According to PBEsol ΔSCF on r2SCAN+rVV10 geometries, a C atom (bonded to 3 H and N; one of 2 alike) of intact adsorbed (3-dimethylaminopropyl)dimethylindium on bare Cu(111) slab (surface coverage 1.14 nm⁻²) (remark: not checked against measurements; partly dissociated, with a bond stretched by over 18%; at best metastable, as a reacted form is lower) has a core-level C 1s binding-energy shift (relative to C bonded to 3 H and N in gaseous InMe2(dmp), after adding the adsorbate-free surface's work function) of -1.54 eV.
At the HSE06 level, the Mg-Li pair (Mg_Si–Li_i) in α-quartz SiO2 in No. 154 (total magnetic moment 1 μB for q = +2 and 2 μB for q = +1, metastable configuration at q = +1) (remark: it has rearranged away from the named sites; the same atoms are lower as another defect; a lower electronic state was found; one vibration describes it poorly; such barriers missed their lab check, and real ones can be far lower) shows a classical capture barrier from the configuration-coordinate curves (hole capture at charge +1) of 0.40 eV.
According to r2SCAN, an isolated 1.75 nm thick (112) slab of tetragonal NbP in No. 109 (Nb-terminated upper face, dissimilar lower face, 16 atomic layers) (remark: magnetic here, unlike the bulk, perhaps spuriously; functionals differ widely on its moments) has a density of states at the Fermi level of 0.376 states/(eV atom).
At the r2SCAN level, an In atom (bonded to 5 O; 2.79 Å from the defect) at an O vacancy (charge 0; the missing O was bonded to 3 In; nearest metals In at 1.6 Å, In at 2.2 Å, In at 2.6 Å, In at 2.8 Å and Ga at 3.0 Å) in amorphous In-Ga oxide (In:Ga = 3:1) (remark: such values missed their lab check, which had only other elements; a learned potential made the glass) shows a quadrupole coupling C_Q of ¹¹⁵In of 199 MHz and a field-gradient asymmetry η of 0.83.
According to HSE06, the O-Sn pair (OC–SnC) in cubic diamond (C) (charge -1, spin 1/2, about C1 symmetry, nucleus: C with 4 C at 1.52 to 1.55 Å, 2.3 Å from the atom with the most spin) has a principal ¹³C hyperfine value (smallest in size) of 20.5 MHz, a principal ¹³C hyperfine value (middle in size) of 21.1 MHz, a principal ¹³C hyperfine value (largest in size) of 28.1 MHz and a core-polarization part of the isotropic ¹³C hyperfine coupling of -1.50 MHz.
At the r2SCAN on r2SCAN+rVV10 geometries level, a C atom (bonded to 3 H and N; one of 2 alike) of intact adsorbed SiH3(NMe2) on Ru(0001) surface with a monolayer of hydrogen adsorbed at fcc hollow sites (surface coverage 0.99 nm⁻²) shows a Bader charge of C (ground state) of 0.28 e, a Bader charge of C (with the core hole, counting its charge) of -0.77 e and an adsorbate's gain of Bader electrons with the core hole (which overstates the charge transfer) of 0.45.
According to r2SCAN+rVV10, the reaction Ta-N + CH3OH → Ta-OCH3 + H-N of one molecule with one Ta-N bond in amorphous Ta3N5 (at one 1.98 Å bond picked for a low transition state, with the attacked Ta bonded to 5 N, and the leaving N to 3 Ta at angles of 95° and 159° to the bond) (remark: a learned potential made the glass) has a computed gap of the cell at Γ (before the molecule comes) of 1.72 eV and a computed gap of the cell at Γ (with the molecule beside it, before it reacts) of 1.34 eV.
At the HSE06 level, a silicon dangling bond bonded to three N with B substituted for the silicon atom, near the interface of Si3N4 on the polar faces of GaN (depth 5.1 Å in a-Si3N4 from interface 2 with the N face (000-1) of GaN) (remark: one site in one model; shallow levels aren't counted) shows a stable charge across the gap of GaN of 0.00 e.
At the r2SCAN level, a Ga atom (neighbours O at 1.83, 1.87 and 1.88 Å; H at 1.58 Å; nearest metal In at 3.04 Å; 1.58 Å from the defect) at an O vacancy holding one H (charge -1; as H on metal; the missing O was bonded to 1 Ga and 3 Zn; nearest metals Zn at 1.7 Å, Ga at 2.1 Å, Zn at 2.5 Å, Zn at 2.8 Å and In at 2.8 Å) in amorphous 2:1:2 indium-gallium-zinc oxide (remark: not checked against measurements; a learned potential made the glass; it may ionize in a larger cell; metals trap two of the electrons, and in HSE06 such forms are almost never as stable as charge +1; without the cell's charged background, about 0.2 eV higher per unit of positive charge; with the core hole its sign may differ) shows an initial-state Ga 1s binding-energy shift (relative to its element's mean in the defect-free film) of -0.08 eV and an initial-state Ga 1s binding-energy shift (relative to the same atom without the defect) of 0.03 eV.
According to TASK on r2SCAN+rVV10 geometries, ferroelectric orthorhombic (Pca2_1) Hf0.5Zr0.5O2(111) sandwiched between short-circuited Rh(111) electrodes (6 cation planes thick, ordered alloy, fcc Rh strained to fit the film, abrupt single-domain model, polarization counted from cubic fluorite, with 1/2 F added for each outermost cation at its top interface, at the top electrode) (remark: the same calculation in r2SCAN+rVV10 missed its lab check; rough, as the potential in the film isn't linear; includes any change in the interface's bonding) has a change in the electron barrier on polarization switching (pointing away from the electrode minus toward it) of -0.48 eV.
At the LAK on r2SCAN geometries level, a Ga atom (bonded to 4 O; 3.63 Å from the defect) at an O vacancy holding two H (charge 0; as two H on metals; the missing O was bonded to 1 Ga and 3 Zn; nearest metals Zn at 1.7 Å, Zn at 2.0 Å, Ga at 2.3 Å, Zn at 2.9 Å and Ga at 3.2 Å) in amorphous 1:3:2 indium-gallium-zinc oxide (remark: such values missed their lab check; a learned potential made the glass; the sign means little, as η is near 1) shows a quadrupole coupling C_Q of ⁷¹Ga of -20.3 MHz.
According to r2SCAN ΔSCF on r2SCAN+rVV10 geometries, a C atom (bonded to H and 2 C; one of 3 alike) of intact adsorbed pyridine on bare bixbyite In2O3(111) (coverage 0.56 per nm²) has a core-level C 1s binding energy (from the vacuum level of the adsorbate-free surface, calibrated to one measured line) of 290.83 eV.
According to rev-vdW-DF2, dissociation of adsorbed SiHI3 into SiHI2* and I* on Ni-terminated δ-Ni2Si(100) (lattice parameters b < a < c) bearing 15.3 Si atoms per nm² (supercell area of 1.05 nm²) (remark: not checked against measurements) has a reaction energy (each species adsorbed separately) of -1.13 eV.
According to harmonic transition-state theory on r2SCAN+rVV10//rev-vdW-DF2, the reaction Al(Me-amd)I* → AlI* + Me-amd* on Al/Cu-terminated θ-CuAl2(101) (Me-amd: N,N'-dimethylacetamidinate) (remark: the same calculation in rev-vdW-DF2 missed its lab check on barriers) has a log10 of the forward rate constant in s⁻¹ (200 °C) of 2.3, a log10 of the forward rate constant in s⁻¹ (300 °C) of 3.9, a log10 of the forward rate constant in s⁻¹ (400 °C) of 5.1 and a log10 of the backward rate constant in s⁻¹ (300 °C, per site at unit coverages) of 8.2.
At the r2SCAN level, tetragonal TaAl3 in No. 139 (D0₂₂ structure, uniaxial compression along [100], other stresses relaxed) shows a stiffness of the softest long-wavelength acoustic wave (at 10% compressive strain) of 36.2 GPa.
At the r2SCAN level, the N-Y pair (NO–YZr) in monoclinic ZrO2 (charge +3, at a 3-fold site of O, C1 symmetry, local vibrational mode: the highest of 2) (remark: its lab check passed, but had no case like this) shows an isotope shift of the harmonic wavenumber (¹⁵N in place of ¹⁴N at the defect's N) of -22.7 cm-1.
At the rev-vdW-DF2 level, the reaction CH* → C* + H* on Sc/Si-terminated ScSi(010) (axes c < a < b) shows a C-H distance in the transition state (breaking bond) of 1.84 Å, a magnitude of the transition state's imaginary frequency (rigid slab) of 817 cm-1, a net Bader charge on the adsorbate in the transition state of -2.27 e and a zero-point correction to the forward barrier of -0.12 eV.
According to r2SCAN, a Ga atom (bonded to 5 O; 3.29 Å from the defect) at interstitial H (charge -1; as H on metal; nearest metals Ga at 1.7 Å, In at 1.9 Å, Ga at 3.0 Å, Ga at 3.3 Å and In at 3.3 Å) in amorphous In-Ga oxide (In:Ga = 1:2) (remark: not checked against measurements; a learned potential made the glass; usually not the lowest form at this charge; without the cell's charged background, about 0.2 eV higher per unit of positive charge; with the core hole its sign may differ) has an initial-state Ga 1s binding-energy shift (relative to its element's mean in the defect-free film) of -0.47 eV and an initial-state Ga 1s binding-energy shift (relative to the same atom without the defect) of -0.12 eV.
At the PBE0-D3(BJ)/SMD//B3LYP-D4 with no outer waters level, the aqueous conversion of [Ba(C10H12N2O8)(H2O)2]²⁻ (roughly dodecahedral, singlet, ligand bound by 2 amine N and 4 carboxyl O) to [Ba(C10H12N2O8)]²⁻ (pentagonal pyramidal, singlet, ligand bound by 2 amine N and 4 carboxyl O) (balanced by liquid water; ligand, in any protonation state: ethylenediaminetetraacetate) (remark: not checked against measurements) shows a standard Gibbs energy change at 25 °C of 0.5 kJ/mol.
At the HSE06 on r2SCAN geometries level, an In atom (bonded to 4 O and 1 H; to 5 O without the defect; 1.93 Å from the defect) at an O vacancy holding two H (charge +2; as one H on metal and a hydroxyl; the missing O was bonded to 2 In and 1 Ga; nearest metals Ga at 1.8 Å, In at 2.0 Å, In at 2.3 Å, In at 3.2 Å and In at 3.5 Å) in amorphous 10:1:1 indium-gallium-zinc oxide (remark: such values missed their lab check, which had only other elements; a learned potential made the glass) shows a quadrupole coupling C_Q of ¹¹⁵In of 217 MHz.
At the one-shot HSE06 on r2SCAN+rVV10 orbitals and geometries level, a freestanding (001)-oriented monoclinic HfO2 (P21/c) thin film with a thickness of 6 cation layers ((2×1) surface supercell, unpassivated, 1 Al_Hf + 1 F_O per 53 Å², dopants in the central layers) (remark: not checked against measurements; the k-mesh can miss a band edge) shows an ionisation energy (mean of both faces) of 8.18 eV, an electron affinity (mean of both faces) of 2.79 eV and a computed band gap (counting any surface states) of 5.39 eV.
According to HSE06, a Si vacancy near the interface of Si4O5N2 on Si(001) (7.7 Å into the Si from interface 1, at a site bonded to 4 Si, Fermi level at the VBM of Si, against Si) (remark: one site in one model; a broken-symmetry spin state; not checked against measurements) has a formation energy (charge 0) of 3.94 eV.
According to LAK ΔSCF on r2SCAN geometries, a Ga atom (neighbours O at 1.85, 1.89 and 1.93 Å; H at 1.55 Å; nearest metal Ga at 3.06 Å; 1.55 Å from the defect) at interstitial H (charge -1; as H on metal; nearest metals Ga at 1.6 Å, Ga at 2.9 Å, In at 3.4 Å, In at 3.4 Å and Ga at 3.5 Å) in amorphous In-Ga oxide (In:Ga = 1:5) (remark: not checked against measurements; a learned potential made the glass; usually not the lowest form at this charge; without the cell's charged background, about 0.2 eV higher per unit of positive charge) has a core-level Ga 2p binding-energy shift (relative to its element's mean in the defect-free film) of -0.27 eV.
According to HSE06, Al on Si's site next to interstitial F in 4H-SiC in P63mc (4H polytype, charge -1, spin 1/2, on the hexagonal site of Si, about C1 symmetry) (remark: this charge is never the stable one) has a net spin on all the Al atoms of 0.05 electrons, a net spin on all the C atoms of 0.85 electrons, a net spin on all the F atoms of 0.06 electrons and a net spin on all the Si atoms of 0.04 electrons.
According to RPBE//rev-vdW-DF2, TaF5 adsorbed on the Si-terminated TaSi2(10-12) surface pre-covered by 6.5 I nm⁻² (supercell area of 1.53 nm²) (remark: the same calculation in rev-vdW-DF2 missed its lab check on clean surfaces; the surface itself rearranges; an adsorbed state may be short-lived; the search may have missed a lower arrangement of the layer) has an adsorption energy (negative if bound) of 0.14 eV.
At the HSE06 on r2SCAN geometries level, an In atom (bonded to 6 O; to 5 O without the defect; 3.86 Å from the defect) at an O vacancy (charge +2; the missing O was bonded to 1 In, 2 Ga and 1 Zn; nearest metals Zn at 2.2 Å, Ga at 2.3 Å, Ga at 2.4 Å, In at 2.5 Å and Zn at 3.4 Å) in amorphous 3:1:2 indium-gallium-zinc oxide (remark: such values missed their lab check, which had only other elements; a learned potential made the glass) shows a quadrupole coupling C_Q of ¹¹⁵In of -217 MHz.
At the r2SCAN level, H diffusion along the coincidence interface of Rh(111) with bcc Ta(110) (domain matching at 6:5 surface unit cells, 19.5° twist, Ta carrying strains of -0.4% and -2.4%) (remark: this method missed its lab check; an idealized interface; metastable, as the host can rebuild around the defect; the defect probably lies lower away from the interface) shows an activation energy including any defect formation (along [-101]) of 0.45 eV, an activation energy including any defect formation (along [1-21]) of 0.45 eV, an activation energy in the easiest direction minus the bulk's of 0.08 eV and an activation energy in the easiest direction minus the bulk's, plus the segregation energy of -0.07 eV.
At the r2SCAN on HSE06 geometries level, the C-C pair (CO–CO) in orthorhombic HfO2 in No. 29 (charge -1, spin 1/2, on the O site with 4 Hf at a mean 2.18 Å and the O site with 4 Hf at a mean 2.18 Å, about C1 symmetry, nucleus: Hf with 6 O at 2.05 to 2.27 Å and 1 C at 2.33 Å, 3.56 Å from the atom with the most spin) (remark: the electron may be partly the host's own) shows a net spin on the atom (in its Voronoi cell) of 0.054 electrons.
According to LDA, Sc/Mo co-doped tetragonal HfO2 (P42/nmc) with 12.5% Sc and 6.25% Mo on the cation sites (fully relaxed, single Hf26Sc4Mo2O64 SQS) (remark: not checked against measurements; the tetragonal cell is distorted, and is tetragonal only on average) has a mean optical permittivity of 5.40.
At the HSE06 ΔSCF on r2SCAN+rVV10 geometries level, an F atom (bonded to Ga of the surface) of reacted XeF2 (split into Xe (with no bond to the surface), F (on Ga) and F (on As)) on bare In0.5Ga0.5As(110) surface (surface coverage 0.69 nm⁻²) (remark: not checked against measurements; the alloy is an ordered stand-in; other products may be lower) shows a core-level F 1s binding-energy shift (relative to F bonded to Xe in gaseous XeF2) of -3.28 eV.
At the rev-vdW-DF2 level, the reaction Mo((CH3)3CN)2(N(CH3)2)2* → Mo((CH3)3CN)2(N(CH3)2)* + N(CH3)2* on Mo(110) precovered with 2.3 (CH3)3CN per nm² (supercell area of 1.75 nm²) (remark: this method missed its lab check on clean surfaces' barriers) shows an activation barrier from the adsorbed reactant of 0.50 eV, an energy of the transition state relative to the gas-phase reactant of -1.28 eV and an energy of the transition state less that on the clean surface, both relative to the gas of 2.69 eV.
According to PBEsol on rescaled r2SCAN geometries, an isolated 0.24 nm thick (110) slab of cubic ScAl in No. 221 (number of atomic layers N = 1) (remark: the relaxation wasn't fully converged) has a largest atomic magnetic moment of 0.16 μB, a lowest atomic magnetic moment (negative if opposed to the largest) of 0.02 μB and a net sum of the atomic magnetic moments (per 2-atom cell) of 0.18 μB.